DFT results

According to PBEsol, the (100) surface of V5Al3 (I4/mmm) (7.3 Å film) has a surface energy γ of 2.16 J/m².
According to MACE-MPA-0 (machine-learned potential), a (001)-oriented Ta$_{2}$NbC$_{3}$ surface (Cmcm) (6.7 Å film) has a surface energy γ of 1.86 J/m².
At the HISS level, the (100) surface of BaBiS2F (P4/nmm) (10.3 Å film) (remark: doubtful: it includes the strain energy of another functional's geometry) shows a surface energy γ of 0.56 J/m².
According to SevenNet-l3i5 (machine-learned potential), the (11-20) surface of InAl3P2Sb2 (P3m1) (8.3 Å film) has a surface energy γ of 0.51 J/m².